DFT results

Within BEEF-vdW, Zn2CdMg (I4/mmm) (lattice fixed to that of MgAuZn2) (remark: without LO-TO splitting) is found to have a highest phonon wavenumber at q = 0 (without LO–TO splitting) of 252 1/cm.
Within PBEsol, InGaAl2P2Sb2 (P2) (+1.2% biaxial strain in the (001) plane) (remark: without LO-TO splitting) is found to have a highest phonon wavenumber at q = 0 (without LO–TO splitting) of 370 1/cm.
Within HSE06, Sn2S3Te (P3m1) (lattice fixed to that of Zr2S3Te) is found to have a density of states within about 0.2 eV of the Fermi energy of 0.159 states/eV per atom.
AgPt3Ru2 (P4/mmm) was studied in PBEsol (remark: without LO-TO splitting), where its highest phonon wavenumber at q = 0 (without LO–TO splitting) equals 221 1/cm.
Within PBEsol, PbCs2F6 (P-3m1) is found to have a calculated energy gap of 3.8 eV.
InGaN2 (Pmn2_1) was studied in r2SCAN, where its density equals 6.587 g cm⁻³, its average nearest-neighbor distance equals 1.996 Å, its unit-cell parameter a equals 3.344 Å, its b-axis lattice constant equals 6.770 Å, its lattice parameter c equals 4.734 Å and its mean distance between the gallium site and the 4 closest atoms equals 1.975 Å.
Within PBEsol, CuLaMgP2 (P3m1) (remark: doubtful) is found to have a mean electronic dielectric constant ε_∞ of 14.49 and a directionally averaged long-wavelength refractive index of 3.806.
Within MS-B86bl, Zn5Cd2Te7 (R3m) (remark: doubtful: it includes the strain energy of another functional's geometry) is found to have a formation energy of -0.4 eV/atom.